DFT-LDA predicts that Nd-doped monoclinic ZrO2 (P21/c) with Nd on 6.25% of cation sites and charge-compensating vacancies on 1.56% of O sites (cell and ions relaxed to zero stress, single Zr30Nd2O63 SQS cell) (remark: not checked against measurements) has a mean optical permittivity of 5.25.